Computed values

Compound  Space group  Theory  Result
SrAg2Au2  I4/mmm, #139  PET-MAD-S 1.6 (machine-learned potential)  lowest optical phonon at the zone centre (negative if imaginary) 65.97 cm⁻¹
Ti5WGa2  I4/mmm, #139  PET-OMat-S (machine-learned potential)  formation energy -0.29 eV per atom